{"compound": "Ti(N(CH3)2)2(HCl)NCl adsorbed on N/Ti-terminated TiN(100)", "method": "r2SCAN+rVV10//rev-vdW-DF2", "remark": "the same calculation in rev-vdW-DF2 missed its lab check", "formation energy with Ti(s), CH4(g), NH3(g), HCl(g) and H2(g) as reference species [eV]": -2.33}
{"compound": "OH adsorbed on Ru/Si-terminated CsCl-type RuSi(110)", "method": "rev-vdW-DF2", "remark": "this method missed its lab check", "formation energy referenced to gas-phase H2O and H2 [eV]": -0.40}